Formula; Space group; Case; Method; Remark; Result; experimental value
H-transfer step from adsorbed CH2OH to the Pt(111) surface, CH2OH* → HCHO* + H*; -; -; harmonic transition-state theory on optB88-vdW//rev-vdW-DF2; the same calculation in rev-vdW-DF2 missed its lab check on barriers; "log10 of the forward rate constant in s⁻¹ (200 °C) 5.0; log10 of the forward rate constant in s⁻¹ (300 °C) 6.2; log10 of the forward rate constant in s⁻¹ (400 °C) 7.0; log10 of the backward rate constant in s⁻¹ (300 °C, per site at unit coverages) 10.0"; -
elementary step *PH2 → *PH + *H on the Ni/Si-terminated (010) facet of NiSi in the cell setting with b < a < c; -; -; optB88-vdW//rev-vdW-DF2; the same calculation in rev-vdW-DF2 missed its lab check; activation barrier from the adsorbed reactant 0.25 eV; -
a 2-atom Co cluster on monolayer 1T-PtSe2; -; lowest heaped or upright form; r2SCAN+rVV10; -; "shortest Co-Co distance within the cluster 2.18 Å; shortest distance to a surface Se atom 2.41 Å; net Bader charge on the cluster 0.41 e; net Hirshfeld spin moment on the cluster 4.2 μB; adhesion energy against the free cluster frozen in this shape (positive if bound) 2.29 eV"; -
gas-phase reaction Si(OMe)3(OEt) → Si(OMe)3 + OEt; -; -; a collision-limit estimate on r2SCAN-D4//PBE0-D3(BJ); not checked against measurements; "log10 of an upper bound on the high-pressure rate constant in s⁻¹ (200 °C) -32.8; log10 of an upper bound on the high-pressure rate constant in s⁻¹ (300 °C) -23.5; log10 of an upper bound on the high-pressure rate constant in s⁻¹ (400 °C) -17.0"; -
gaseous ZrMeF3; -; name: trifluoro(methyl)zirconium; ωB97X-D3(BJ); -; "Zr-C distance 2.202 Å; Zr-F distance (center to ligand) 1.905 Å; C-Zr-F angle 107 degrees; F-Zr-F angle 112 degrees"; -
Ti adatom on porous free-standing graphene lacking one six-atom ring, with 6 in-plane N atoms taking the place of the rim atoms; -; where it lands, in a periodic sheet of 66 atoms; r2SCAN+rVV10; -; work function (on the atom's side) 3.98 eV; -
short-circuited SrRuO3/BaTiO3/SrRuO3 (001) capacitor with a tetragonal P4mm film and RuO2-terminated electrodes; -; 25 cation planes thick, ending in BaO, cubic perovskite SrRuO3 strained to fit the film, abrupt single-domain model, planes counted from the interface that the polarization points away from; r2SCAN+rVV10; not checked against measurements; "mean cation Bader charge in cation plane 1 1.57 e; mean cation Bader charge in cation plane 2 2.29 e; mean cation Bader charge in cation plane 3 1.56 e; mean cation Bader charge in cation plane 4 2.30 e; mean cation Bader charge in cation plane 5 1.56 e; mean cation Bader charge in cation plane 6 2.30 e"; -
the reaction Co(CO)4* → Co(CO)3* + CO* on Al/Co-terminated CoAl(110); -; -; RPBE//rev-vdW-DF2; this method puts whole depositions too far uphill; reaction energy (each species adsorbed separately) -0.92 eV; -
pre-reaction complex of the gas-phase insertion Ta(CH3)3Cl2 + SiH2 → Ta(SiH2Cl)(CH3)3Cl; -; singlet; ωB97M-V//ωB97X-D3(BJ); not checked against measurements; enthalpy at 298 K relative to the separated reactants -70.8 kJ/mol; -
interstitial N at the Σ5 (310)[001] symmetric tilt grain boundary in fluorite NiSi2; -; most stable interstitial site, one solute atom per 0.92 nm²; DFT-r2SCAN; not checked against measurements; segregation energy from an interstitial site in bulk NiSi2 (negative if bound) -1.81 eV; -
WSi2 (tungsten disilicide); I4/mmm; (112) surface, outer planes as cut: Si/Si/W/Si at depths of 0.0/0.7/1.3/2.0 Å, axes: 3.2 × 3.2 × 7.9 Å; optB88-vdW//rev-vdW-DF2; not checked against measurements; work function 4.72 eV; WSi2 (I4/mmm): work function = 4.7 eV (300 K)
Co(CH3NC(CH2)NCH3)/CoSi2(111) (Si-terminated); -; -; rev-vdW-DF2; this method missed its lab check; formation energy (against Co(s), CH4(g), NH3(g) and H2(g)) 3.65 eV; -